Simulation summary

1. Hf$_3$Si$_3$N$_8$ [R3]: r²SCAN hole effective mass (harmonic mean over directions) 1.601 m_e
2. HfSnSi2O8 [Fmm2]: GGA-PBE (remark: doubtful) hole effective mass (harmonic mean over directions) 2.255 m_e
3. TlBiF$_4$ [P-42$_1$m]: mBJ hole effective mass (harmonic mean over directions) 0.972 m_e
4. S [P3221]: PBE+D3(BJ) hole effective mass (harmonic mean over directions) 0.762 m_e
5. Hf$_3$SiO$_8$ [Immm]: GGA-PBEsol hole effective mass (harmonic mean over directions) 1.741 m_e, energy of mixing ΔE$_{mix}$ (reference states: SiO$_2$ and HfO$_2$, both in space group P42/mnm) 101.4 meV/atom
6. lead bromide (PbBr$_2$) [Pnma]: rev-vdW-DF2 hole effective mass (harmonic mean over directions) 1.099 m_e
7. Li$_2$AsPSe$_4$ [P1]: GGA-PBE hole effective mass (harmonic mean over directions) 0.568 m_e, G$_{Hill}$ 13.83 GPa, VRH Young's modulus 33.52 GPa, maximum phonon frequency at Γ (simulation cell) 369.8 cm⁻¹, energy of mixing ΔE$_{mix}$ (reference states: LiAsSe$_2$ and LiPSe$_2$, both in space group Cc) 1.095 meV/atom, Hill-averaged Poisson ratio 0.212
8. Ga$_2$AlSb$_2$As [Cm]: r²SCAN hole effective mass (harmonic mean over directions) 0.119 m_e
9. Fe$_2$SbAsS$_2$ [P2$_1$]: GGA-PBE (remark: doubtful) hole effective mass (harmonic mean over directions) 1.110 m_e
10. ordered Cd$_{0.75}$Zn$_{0.25}$Cl$_2$ [C2/m]: PBE+D3(BJ) (remark: doubtful) hole effective mass (harmonic mean over directions) 1.641 m_e
11. WSSe [P-3m1], nanosheet, thickness of 3 layers: r2SCAN+D3(BJ) hole effective mass (harmonic mean over directions) 0.726 m_e
12. ordered W$_{0.5}$Mo$_{0.5}$Se$_2$ [Pmma]: r²SCAN hole effective mass (harmonic mean over directions) 0.841 m_e